AgAu2O4 in I41/a by r2SCAN meta-GGA → mean on-site interatomic force constant (IFC) for Ag 134 N/m, mean on-site interatomic force constant (IFC) for Au 465 N/m, mean on-site interatomic force constant (IFC) for O 218 N/m
monoclinic ordered CaSe0.25S0.75 in P2/c, no. 13 by r2SCAN meta-GGA → mean on-site interatomic force constant (IFC) for Ca 86 N/m, mean on-site interatomic force constant (IFC) for Se 97 N/m, mean on-site interatomic force constant (IFC) for S 89 N/m